Simulation summary

crystal; space group; system; functional; result
IrCo; -; (010) film, about 8 Å thick ({0001} on the underlying hexagonal axes), with Ni for the outermost Co; DFT (PBEsol); magnetic moment per atom 0.4 μB/atom
Ti3MoCo2Si3 (titanium molybdenum cobalt silicide); Amm2; (010)-oriented surface, thickness t = 16.1 Å; DFT (r2SCAN); surface formation energy 2.7 J/m2